Computed values

At the PBEsol level, the cadmium tin oxide CdSnO₂ (space group P4/nmm) shows an electronic DOS in a window of about ±0.2 eV centered on the Fermi energy of 0.190 states/eV per atom.